[r2SCAN+D3] half-Heusler HfNiSn: B0 = 143 GPa
[SCAN] V4O7 in P-1: magnetization M = 0.55 Bohr magnetons per atom
[HSE06 hybrid DFT] C-type Gd2O3: magnetization M = 0.00 Bohr magnetons per atom
[optB88-vdW] CaC2 in I4/mmm, No. 139: enthalpy of formation = -0.17 eV/atom; vs measured: formation enthalpy = -59.8 kJ/mol (C11, 298 K)
[HSE06 hybrid DFT] Ce2O3 in P-3m1, No. 164: enthalpy of formation = -3.56 eV/atom; vs measured: formation enthalpy = -429.31 kcal/mol (hexagonal, 298.15 K, oxygen bomb calorimetry)
[RPBE] olivine LiNiPO4 (remark: in its own antiferromagnetic order): magnetization M = 0.00 Bohr magnetons per atom
[optB86b-vdW] Pt in Fm-3m: B0 = 267 GPa; vs measured: bulk modulus = 276 GPa (fcc, 298 K, annealed)
[rev-vdW-DF2] triclinic CuWO4 in P-1: computed VBM–CBM gap = 0.52 eV; vs measured: band gap = 2.3 eV